Simulation summary

1. stannite Ag2CdSnS4, vacancy on the S sublattice: DD-RSH-CAM trap level Et − Ev (0/+2) 0.61 eV, trap depth Ec − Et (0/+2) 1.13 eV